K$_7$O$_2$I$_3$ (No. 65) was studied in r2SCAN+rVV10, where its mean Bader basin volume V$_{Bader}$ of K equals 22.2 Å³, its mean Bader basin volume V$_{Bader}$ of O equals 21.1 Å³ and its mean Bader basin volume V$_{Bader}$ of I equals 58.1 Å³.